{"compound": "alpha-quartz SiO2", "system": "oxygen-site tellurium (TeO), net spin moment: 2 μB for charge +2, 1 μB for charge +1, metastable defect configuration for charge +1", "method": "DFT-HSE06", "remark": "such values missed their lab check", "emission width at 0 K (electron capture at charge +2) [eV]": 0.55, "emission width at 0 K (hole capture at charge +1) [eV]": 0.58}
{"compound": "c-BAs", "system": "interstitial chromium atom (Cr_i), neutral charge state, defect density 1×10²⁰ cm⁻³", "method": "HSE06 (partly with r2SCAN force constants) + T-matrix and Boltzmann transport", "remark": "the same calculation in r2SCAN missed its lab check; from a small supercell, whose images affect the defect strongly", "lattice thermal conductivity at 300 K (with only the defect's force-constant change, as if it had no mass) [W/(m K)]": 131}
{"compound": "Sn_Pd in Pd(111) (site depth 2.3 Å)", "method": "BEEF-vdW on rescaled rev-vdW-DF2 geometries", "remark": "the same calculation in rev-vdW-DF2 missed its lab check on pure metals", "substitution energy (Sn taken from solid α-Sn, Pd returned to solid Pd) [eV]": -2.38, "segregation energy (from the like site 4.5 Å deep, negative if this site is favored) [eV]": -0.12}
{"compound": "the reaction CH3O* → HCHO* + H* on Ru(10-15)", "method": "RPBE//rev-vdW-DF2", "activation barrier from the adsorbed reactant [eV]": 0.69}
{"compound": "one Ir atom on free-standing monolayer 1H-MoS2 with one S vacancy in the top face, under 6% biaxial tensile strain", "method": "HSE06+rVV10 on r2SCAN+rVV10 geometries", "remark": "not checked against measurements", "barrier to pass through the sheet from where it lands (from above) [eV]": 0.26, "barrier to pass through the sheet from where it lands (from below) [eV]": 0.43}
{"compound": "parallel-stacked bilayer MoSe2 along the AbA BcB → AbA CaC sliding path", "system": "biaxially strained by +4%, stacking written from the bottom layer up, anion sites capitalized", "method": "optB86b-vdW", "remark": "not checked against measurements", "lattice constant (fixed at the lone layer's with this strain) [Å]": 3.423, "change in the electrostatic potential step (vacuum above minus below) [mV]": 132.5, "switchable 2D polarization (half the magnitude of the change in the vertical dipole per area) [pC/m]": 0.587, "2D elastic constant C11 of one layer [N/m]": 86.3, "2D elastic constant C12 of one layer [N/m]": 19.9}
{"compound": "4H-SiC", "space_group": "P63mc, hexagonal", "system": "carbon-site sulfur (SC), C(h) site, total magnetization 0 μ_B (q = +2) and 1 μ_B (q = +1)", "method": "DFT-HSE06", "remark": "such values missed their lab check", "relaxation energy (charge +2, from the geometry of charge +1) [eV]": 0.61, "Huang Rhys factor (charge +2, from the geometry of charge +1)": 10, "effective phonon energy (charge +2, along the +2/+1 configuration coordinate) [meV]": 54, "effective phonon energy (charge +1, along the +2/+1 configuration coordinate) [meV]": 40, "emission width at 0 K (hole capture at charge +1) [eV]": 0.50}
{"compound": "a-InGaZnO (In:Ga:Zn = 3:1:1)", "system": "12 non-hydroxyl O atoms (those within 4 Å of the defect) at interstitial H (charge -1; as a hydroxyl; nearest metals In at 2.7 Å, In at 2.7 Å, In at 2.9 Å, In at 3.0 Å and Ga at 3.0 Å)", "method": "DFT-r2SCAN", "remark": "not checked against measurements; a learned potential made the glass; metals trap two of the electrons, and in HSE06 such forms are almost never as stable as charge +1; without the cell's charged background, about 0.2 eV higher per unit of positive charge", "mean initial-state O 1s binding-energy shift (relative to the same atoms without the defect) [eV]": 0.05}